Calculated properties

| Compound | Space group | Case | Functional | Remark | Result |
|---|---|---|---|---|---|
| HfTiMoNi | F-43m | (110) surface, 4.4 Å film | HSE06 | - | calculated VBM–CBM gap 0.00 eV |
| gadolinium silicide GdSi | #62 | (010) surface plane, thickness t = 7.7 Å | PBEsol+U | - | calculated VBM–CBM gap 0.00 eV |
| lanthanum scandium rhodium silicide La2ScRh4Si3 | #21 | Cu_{Rh} defect (site 2 of 3), 1 out of 12 | GGA-PBEsol | - | N(E) within ~0.4 eV of EF 0.629 states/eV per atom |
| Mg-Hf-In compound Mg2HfIn | #123 | Nb_{Hf} defect, 1 out of 8 | BEEF-vdW | - | N(E) within ~0.4 eV of EF 0.459 states/eV per atom |
| Au-Al compound AuAl | #129 | (100) surface plane, thickness t = 10.6 Å | vdW-DF-cx | - | N(E) within ~0.2 eV of EF 0.320 states/eV per atom |
| Ag-Al compound AgAl | - | (100) thin film, ≈9-Å-thick layer, film plane {110} in the underlying cubic frame, outermost Al exchanged for Ga | HSE06 | - | WF 4.09 eV |
| Ba2GeBi2 | #12 | Sr_{Ba} defect (10-fold site), 1 out of 12 | vdW-DF3-opt1 | doubtful: it includes the strain energy of another functional's geometry | substitution energy 0.35 eV |
| nickel silver silicide Ni2AgSi | #123 | (110) surface plane, thickness t = 7.7 Å | HSE06 | - | calculated VBM–CBM gap 0.00 eV |
| Sr-Zn-Ga compound Sr3Zn3Ga | #2 | (010) surface plane, thickness t = 11.1 Å | r²SCAN | - | N(E) within ~0.2 eV of EF 0.668 states/eV per atom |
| yttrium iron germanide YFeGe2 | #166 | (11-20) surface plane, thickness t = 8.0 Å | v2-sregTM | not the ground state | N(E) within ~0.2 eV of EF 0.683 states/eV per atom; spin polarization near EF -35.02 %; maximum local spin moment 2.265 μB |
| scandium palladium antimonide Sc3Pd12Sb | #123 | v_{Pd}^{0} defect (site 5 of 5), 32-atom supercell | r2SCAN+SOC | - | N(E) within ~0.4 eV of EF 0.466 states/eV per atom |
| cerium nickel silicide CeNi2Si2 | #139 | Ce_{Ni}^{0} defect, 25-atom supercell | GGA-PBEsol | - | N(E) within ~0.4 eV of EF 1.441 states/eV per atom |